DFT results

Se on Si's site next to a vacancy of Si in diamond cubic Si [Fd-3m] (charge -1, spin 1/2, about Cs symmetry, nucleus: Si with 4 Si at 2.36 to 2.40 Å, 4.12 Å from the atom with the most spin, mean of 2 alike) was studied in HSE06 (remark: sensitive to the k-mesh; rough, as it's sensitive to the k-mesh; the isotropic part lacks core polarization), where its ²⁹Si Fermi contact term equals -31.5 MHz and its ²⁹Si dipolar hyperfine coupling T (A∥ = a_iso + 2T) equals -3.98 MHz.

The C_N-O_i complex in beta-silicon nitride (charge 0, spin 1/2, on the N site with 3 Si at a mean 1.74 Å, about Cs symmetry, nucleus: Si with 4 N at 1.73 to 1.74 Å, 4.81 Å from the atom with the most spin, mean of 2 alike) was studied in DD-PBE0 on HSE06 geometries (remark: the isotropic part lacks core polarization), where its ²⁹Si Fermi contact term equals -5.12 MHz and its ²⁹Si dipolar hyperfine coupling T (A∥ = a_iso + 2T) equals -0.59 MHz.

The B_Si-Mg_Si complex in low quartz (silica) (charge -2, spin 1/2, about C1 symmetry, nucleus: Si with 4 O at 1.59 to 1.64 Å, 3.73 Å from the atom with the most spin) was studied in DD-PBE0 on HSE06 geometries (remark: the isotropic part lacks core polarization), where its ²⁹Si Fermi contact term equals 0.41 MHz and its ²⁹Si dipolar hyperfine coupling T (A∥ = a_iso + 2T) equals -0.30 MHz.

V_Si in zinc-blende Si0.5Ge0.5 (an ordered alloy, charge -2, spin 1, about C3v symmetry, nucleus: Si with 4 Ge at 2.40 to 2.41 Å, 2.41 Å from the atom with the most spin, mean of 3 alike) was studied in PBEsol on HSE06 geometries (remark: the ground state is unsure; rough, as it's sensitive to the k-mesh; the isotropic part lacks core polarization), where its ²⁹Si Fermi contact term equals -4.38 MHz and its ²⁹Si dipolar hyperfine coupling T (A∥ = a_iso + 2T) equals -0.91 MHz.

Within r2SCAN on HSE06 geometries, Ni_i in 4H-silicon carbide (4H polytype, charge +1, spin 1/2, about Cs symmetry, nucleus: Si with 4 C at 1.85 to 2.00 Å and 1 Ni at 2.26 Å, 2.26 Å from the atom with the most spin) (remark: the isotropic part lacks core polarization) is found to have a ²⁹Si Fermi contact term of -2.93 MHz and a ²⁹Si dipolar hyperfine coupling T (A∥ = a_iso + 2T) of -5.27 MHz.

V_N in sinoite (disilicon dinitride oxide) (charge -2, spin 1/2, about C1 symmetry, nucleus: Si with 1 O at 1.69 Å, 2 N at 1.77 to 1.80 Å and 1 Si at 2.37 Å, 2.37 Å from the atom with the most spin) was studied in HSE06 (remark: the isotropic part lacks core polarization), where its ²⁹Si Fermi contact term equals -72.0 MHz and its ²⁹Si dipolar hyperfine coupling T (A∥ = a_iso + 2T) equals -13.4 MHz.

A vacancy of Si in HfSiO4 [I41/amd] (charge +1, spin 3/2, about Cs symmetry, nucleus: Si with 5 O at 1.65 to 1.78 Å, part of the defect, 3.28 Å from the atom with the most spin) was studied in DD-PBE0 on HSE06 geometries (remark: this charge is never the stable one; a lower, rearranged state exists; the state is in doubt; the ground state is unsure; the isotropic part lacks core polarization), where its ²⁹Si Fermi contact term equals 8.91 MHz and its ²⁹Si dipolar hyperfine coupling T (A∥ = a_iso + 2T) equals -0.17 MHz.